With binary-encounter-Bethe (BEB) theory on G0W0 levels//ωB97X-D3(BJ), we obtain for gaseous RhH(OAc)2 (name: bis(acetato)hydridorhodium) (remark: not checked against measurements) a total electron-impact ionization cross section at the peak of 22.4 Å² and an electron energy at the ionization cross section maximum of 86 eV.